First-principles data

We ran RPBE on rescaled PBEsol geometries on the (3 3 2) face of titanium(III) nitride (Fm-3m) (unreconstructed vicinal of Ti-terminated (111), edge termination second lowest in energy in PBEsol at midpoint chemical potentials, minimum coordination 2 (on Ti), Δn_N = −0.33 per period relative to crystal and terraces) (remark: not checked against measurements) and found that its workfunction is 4.06 eV. Experiment gives TiN (Fm-3m) a work function of 3.75 eV.
When Ga/Al(111) surface alloy with 0.25 ML Ga in the top layer is calculated with RPBE (remark: the added element's arrangement is assumed), the workfunction is 3.94 eV.
We ran r2SCAN on the (11-22) surface of Ru (P63/mmc) (16.0 Å slab, relaxed in the 1×1 cell, cut between atomic planes 1.14 Å apart) and found that its workfunction is 4.61 eV. In experiments on Ru (hcp, P63/mmc), the work function is 4.71 eV (298 K).
We ran r2SCAN on the (1 1 0) face of hafnium(IV) carbide (Fm-3m) (4.64 × 6.56 Å² cell, 16.4 Å slab cleaved along a stepped path) and found that its workfunction is 3.90 eV. Experimentally, HfC (Fm-3m) has a work function of 3.4 eV.
When cleavage fracture on a (100) plane decorated with Cu_Mo substitutional defects in molybdenum (Im-3m) (Γ_Cu = 2.52 nm⁻² (1 per 4 primitive 2D cells), cell charge q = 0, cut between atomic planes spaced by 1.58 Å, post-cleavage state with Cu on the geometry-optimized surface) is calculated with r2SCAN (remark: r2SCAN probably overstates the clean faces' magnetism), the workfunction (of the face with Cu) is 3.67 eV.
We ran PBEsol on the (3 3 5) face of cobalt metal (Fm-3m) (unreconstructed (111) vicinal) (remark: not checked against measurements) and found that its workfunction is 4.76 eV. In experiments on Co (fcc, Fm-3m), the work function is 5 eV.
We ran r2SCAN on the (1 0 0) face of titanium trialuminide (I4/mmm) (D022 structure, 15.3 Å slab, relaxed in the 1×1 cell, cut between atomic planes 1.91 Å apart, with Ti and Al outermost on both sides) (remark: r2SCAN probably overstates the clean faces' magnetism) and found that its workfunction is 4.41 eV.
When the (1 1 1) face of BeCu (Pm-3m) (15.4 Å slab model cleaved between layers separated by 0.77 Å to expose copper and beryllium on opposite faces, atomic positions optimized in the 1×1 cell) is calculated with r2SCAN, the workfunction (on the side cut with Cu outermost) is 4.19 eV and the workfunction (on the side cut with Be outermost) is 4.32 eV.